Calculated properties

1. Sn₃(PO₄)P (space group #143): r2SCAN+rVV10 V_avg (vs. Li, lower cutoff 1.5 V) 2.59 V, Li storage capacity down to 1.5 V 167 mAh/g, ΔV/V0 after Li uptake to a lower cutoff of 1.5 V 6 %, fraction of the capacity that full reduction of Sn could account for 0.00 %
2. Sr₃Ga₄O₆S₃ (space group #149): r2SCANh calculated energy gap 3.7 eV
3. Zn₃MnFe₈S₁₆ (space group #114): r²SCAN crystal density 3.45 g/cm³, energy relative to the most stable decomposition products 54 meV atom⁻¹, cohesive energy 3.92 eV atom⁻¹
4. FeRu2B (space group P63/mmc): r²SCAN rigidity modulus 125 GPa, modulus of elasticity in tension 323 GPa
5. Na2LiMnAs2 (space group Ibam): PBEsol+DMFT at 600 K with a fixed double counting, paramagnetic paramagnetic DMFT band gap 0.0 eV, highest DMFT-calculated instantaneous local moment along the quantization axis 3.70 μ_B, local magnetic moment at long times in dynamical mean-field theory 3.51 μ_B
6. VSe₂ (space group #58): r2SCAN+D4 volume 20 Å³ per atom
7. Mn2NiSb (space group Pmn21), (100) surface: r²SCAN surface energy per unit area 0.8 J/m²
8. Fe18C5 (space group P312): r²SCAN crystal density 7.33 g/cm³, energy relative to the most stable decomposition products 159 meV atom⁻¹, cohesive energy 5.15 eV atom⁻¹, total DOS at the Fermi energy 0.67 per eV per atom